Task: estimate the AM05 result for a neutral vacant Ge site (Va_Ge) in tetragonal BaGe2Mg4Si (P4/mmm) (32-atom cell).
Answer: density of states N(E) averaged over approximately EF ± 0.4 eV 0.200 states/eV per atom

Task: estimate the hybrid DFT (HSE06) result for Ga substituting for Fe in Fe3Sn (P63/mmc) (1 in 18).
Answer: density of states N(E) averaged over approximately EF ± 0.4 eV 0.318 states/eV per atom, spin polarisation of the electronic states near the Fermi level -34.59 %, net magnetic moment of the simulation cell (spin only) 47.63 μ_B and maximum spin magnetic moment on a single atom 2.991 μ_B